First-principles data

We ran r2SCAN-D4/SMD//B3LYP-D4 with no outer waters on [Au(C₃H₃O₄)(OH)(H₂O)₂]⁺(aq) + C₃H₂O₄²⁻(aq) ⇌ [Au(C₃H₂O₄)₂]⁻(aq) + 3 H₂O (ligand, in any protonation state: malonate) (remark: the same calculation in ωB97M-V/SMD missed its lab check; the method's mean absolute error on like measurements is 10.1 log units) and found that its binding constant expressed as log10 K at 25 °C is 31.5.
We ran r2SCAN-D4/SMD//B3LYP-D4 with no outer waters on the aqueous equilibrium [Sr(H2O)9]²⁺ + C3H2O4²⁻ ⇌ [Sr(C3H2O4)(H2O)7] + 2 H2O (ligand, in any protonation state: malonate) (remark: the same calculation in ωB97M-V/SMD missed its lab check; the method's mean absolute error on like measurements is 10.1 log units) and found that its binding constant expressed as log10 K at 25 °C is 7.2.
We ran ωB97M-V/SMD//B3LYP-D4 with no outer waters on the aqueous equilibrium [VO(H2O)5]²⁺ + C5H7O2⁻ ⇌ [VO(C5H7O2)(H2O)3]⁺ + 2 H2O (ligand, in any protonation state: acetylacetonate) (remark: this method missed its lab check; the method's mean absolute error on like measurements is 9.3 log units) and found that its binding constant expressed as log10 K at 25 °C is 23.1 and its standard Gibbs free energy of reaction at 25 °C is -131.9 kJ/mol.
We ran r2SCAN-D4/SMD//B3LYP-D4 with 12 explicit outer waters on the binding of the C₆H₁₂NO₄⁻ anion to [Zn(H₂O)₆]²⁺ yielding [Zn(C₆H₁₂NO₄)(H₂O)₂]⁺ + 4 H₂O in water (ligand, in any protonation state: bicinate) (remark: the same calculation in ωB97M-V/SMD missed its lab check; the method's mean absolute error on like measurements is 2.9 log units) and found that its binding constant expressed as log10 K at 25 °C is 10.5.
When [Co(C₃H₄N₂)₂(H₂O)₄]²⁺(aq) + C₃H₄N₂(aq) ⇌ [Co(C₃H₄N₂)₃(H₂O)₃]²⁺(aq) + H₂O (ligand, in any protonation state: imidazole) is calculated with PBE0-D3(BJ)/SMD//B3LYP-D4 with no outer waters (remark: the same calculation in ωB97M-V/SMD missed its lab check; the method's mean absolute error on like measurements is 10.0 log units), the binding constant expressed as log10 K at 25 °C is 1.9.
When the reaction [Ce(H₂O)₈]³⁺ + C₆H₄NO₂⁻ ⇌ [Ce(C₆H₄NO₂)(H₂O)₇]²⁺ + H₂O in aqueous solution (ligand, in any protonation state: picolinate) is calculated with ωB97M-V/SMD//B3LYP-D4 with 12 explicit outer waters (remark: this method missed its lab check; the method's mean absolute error on like measurements is 2.5 log units), the binding constant expressed as log10 K at 25 °C is 7.1 and the standard Gibbs free energy of reaction at 25 °C is -40.3 kJ/mol.
We ran ωB97M-V/C-PCM//B3LYP-D4 with no outer waters on ligand exchange in water ([Sn(NO₃)(H₂O)₃]⁺ + NO₃⁻ ⇄ [Sn(NO₃)₂(H₂O)₂] + H₂O) (ligand, in any protonation state: nitrate) (remark: the same calculation in ωB97M-V/SMD missed its lab check) and found that its binding constant expressed as log10 K at 25 °C is 5.6.
When the aqueous equilibrium [FeI(H2O)5]²⁺ + I⁻ ⇌ [FeI2(H2O)4]⁺ + H2O is calculated with LC-ωPBE-D3(BJ)/SMD//B3LYP-D4 with no outer waters (remark: the same calculation in ωB97M-V/SMD missed its lab check; the method's mean absolute error on like measurements is 10.4 log units), the binding constant expressed as log10 K at 25 °C is 7.3.